r2SCAN+rVV10 predicts that 4H(a)-tantalum diselenide (biaxially strained by +1.5% in the (0001) plane) has a density of states within about 0.4 eV of the Fermi energy of 0.655 states/eV per atom.
PET-MAD-S 1.6 (machine-learned potential) predicts that orthorhombic Zr3CuN in No. 63 has a cell volume per atom of 16.7 Å^3/atom.
SevenNet-l3i5+D3(BJ) (machine-learned potential) gives orthorhombic BaYLiSSe2 in No. 63 a cell volume per atom of 24.8 Å^3/atom.
PBEsol0 predicts that TiSn3S8 in R-3m (+2% biaxial strain in the (11-20) plane) has a computed lowest direct bandgap of 2.023 eV.
SevenNet-0 (machine-learned potential) predicts that monoclinic Pb6Cd4Se4TeS5 in No. 6 (uniaxial [100] strain of -1.5%) has a cell volume per atom of 26.9 Å^3/atom.
rVV10 gives C18H16N2S4 in P-1 (remark: doubtful) a direction-averaged hole mass m_h (harmonic mean) of 4.750 m_e.
HSE06+D3(BJ) predicts that C2N2O6S2 in C2/c (at 4.5 GPa) has a CBM effective mass of 2.99 m_e.
HSE06 gives hexagonal MnNiGe in No. 194 (90-degree spiral spin configuration) a computed band-gap energy of 0.00 eV.
r²SCAN gives monoclinic TiV3Mn4 in No. 12 (remark: doubtful: it includes the strain energy of another functional's geometry) a relative energy E_rel (reference: Pmmm ordering) of 0.739 meV/atom.
PBEsol gives tetragonal strontium orthogermanate in No. 139 a bulk elastic modulus of 129 GPa.
r²SCAN predicts that trigonal CdZn7S7Se in No. 156 has a CBM effective mass of 0.19 m_e.
LDA gives tetragonal Li4IrO4 in No. 87 (remark: not the ground state; doubtful: it includes the strain energy of another functional's geometry) a formation enthalpy of -1.71 eV/atom.
PBEsol predicts that cubic Eu2AuGe in No. 225 (applied [001]–[110] shear of +2.25%) has a net spin moment of 3.35 μB/atom.
HSE06 gives hexagonal Sn4B2TeSe in No. 187 a density of states within about 0.2 eV of the Fermi energy of 0.298 states/eV per atom.
HSE06 gives tetragonal Zn4O3S in No. 121 (uniaxial [110] strain of +0.8%) a computed band-gap energy of 2.29 eV.
optB88-vdW gives tetragonal Ag5Li3 in No. 123 (at 6 GPa) a density of states within about 0.2 eV of the Fermi energy of 0.331 states/eV per atom.
r²SCAN gives orthorhombic Ca2CdPSb in No. 36 (uniaxial [100] strain of +0.5%) a unit-cell edge length a of 4.391 Å, a b of 16.28 Å, a c-axis lattice parameter of 7.589 Å, a crystal density of 4.226 g/cm^3, an average nearest-neighbor distance of 2.794 Å and a distance from calcium to the closest atom in its first coordination shell of 2.855 Å.
PBEsol predicts that cubic Cu6PbO8 in No. 225 (at 6 GPa) has a computed band-gap energy of 0.00 eV.
BLYP gives cubic LiZrIrSn in No. 216 a cell volume per atom of 17.9 Å^3/atom.
PBEsol gives tetragonal Na2AgBiS4 in No. 85 (ordering with P-4 symmetry, 33% of pairs unlike) a relative energy E_rel (reference: I-4 ordering) of -26.44 meV/atom.
r²SCAN gives tetragonal Ti4VIn3 in No. 139 a stiffness matrix element C33 of 133.7 GPa, a stiffness matrix element C44 of 70.13 GPa, a Poisson's ratio (Hill) of 0.339, a longitudinal wave velocity of the polycrystalline aggregate of 5.060 km s⁻¹, a polycrystalline transverse sound velocity of 2.495 km s⁻¹ and a Debye temperature derived from elastic moduli of 318.9 K.
r²SCAN gives LiBa2PtO6 in I4/mmm a cell volume per atom of 13.2 Å^3/atom.
r²SCAN predicts that monoclinic ScCr5N6 in No. 12 (at 4 GPa) has a unit-cell edge length a of 5.162 Å, a b of 8.939 Å, a c-axis lattice parameter of 5.159 Å, a crystal density of 5.755 g/cm^3, an average nearest-neighbor distance of 2.054 Å and an average distance from the Cr site to its 6 nearest neighbors of 2.093 Å.
PET-OMat-S (machine-learned potential) gives trigonal NbTiMoTe6 in No. 156 (remark: doubtful: it includes the strain energy of another functional's geometry) a formation enthalpy of -0.42 eV/atom.
r2SCAN+rVV10 gives Ge4SeS3 in Pm (Pm order with 50% unlike pairs) a cell volume per atom of 24.2 Å^3/atom.
r²SCAN predicts that cubic IrAl2 in No. 225 has a density of states within about 0.2 eV of the Fermi energy of 0.398 states/eV per atom, a mean Fermi velocity ⟨v_F⟩ of 8.933 10⁵ m/s, a G_Hill of 45.73 GPa, a Young's modulus E in the Hill approximation of 124.8 GPa, a stiffness matrix element C11 of 207.8 GPa and a stiffness matrix element C12 of 126.3 GPa.
LAK gives Ti4FeRh in P4/mmm (-1.5% uniaxial strain along [110], other dimensions held) a density of states within about 0.2 eV of the Fermi energy of 0.688 states/eV per atom.
r²SCAN gives trigonal Ba3CaHf2Se8 in No. 164 a CBM effective mass of 0.44 m_e.
r²SCAN gives SbGaF6 in R-3 (remark: doubtful: two programs disagree under PBEsol) an average nearest-neighbor distance of 1.940 Å.
r²SCAN predicts that rhombohedral Sc4AgNi2Cd in No. 166 has a stiffness matrix element C33 of 144.2 GPa, a stiffness matrix element C44 of 30.72 GPa, a Poisson's ratio (Hill) of 0.350, a longitudinal wave velocity of the polycrystalline aggregate of 4.868 km s⁻¹, a polycrystalline transverse sound velocity of 2.337 km s⁻¹ and a Debye temperature derived from elastic moduli of 297.3 K.
HSE06+D3(BJ) predicts that orthorhombic bismuth sulfide (biaxially strained by -1.5% in the (100) plane) has a computed band-gap energy of 2.03 eV. When unstrained Bi2S3 (Pnma) is measured, the band gap is 1.3 eV (298 K).
M06-SX gives trigonal platinum disulfide in No. 164 (lattice parameters set to NiS2 values) (remark: doubtful) a computed lowest direct bandgap of 1.441 eV.